Task: estimate the PET-OMat-S+D3(BJ) (machine-learned potential) result for BiSbSeTe₂ [P2/m].
Answer: compression modulus 34 GPa

Task: estimate the HISS result for Cu₄Ni₂Sb₃Sn₃ [R32] (biaxial ε∥ = +1%, (112̄0) plane).
Answer: theoretical energy band gap 0.0 eV

Q: What does DFT-PBEsol give for AgCdZr₆ [Pm3̄]?
A: The average volume per atom is 21 Å^3/atom.

Task: estimate the DFT-PBEsol result for CuHfSn [P6₃mc] (in the CuTiSn lattice).
Answer: basal-plane resistivity due to electron-phonon scattering at room temperature 65.84 μΩ cm, ρc (phonon-limited, 300 K) 14.94 μΩ cm, electron-phonon interaction constant lambda 0.318 and mean free path le of conduction electrons at room temperature 8.258 nm